O adsorbed on clean Ru(0001), coverage 11.9 nm⁻² (0.76 nm² surface cell) was studied in r²SCAN+rVV10 (remark: from a provisional projection), where its mean O-Ru ICOHP (added O bonded to 3 Ru, in an hcp hollow) equals -3.54 eV and its mean O-Ru bond order ICOBI (added O bonded to 3 Ru, in an hcp hollow) equals 0.49.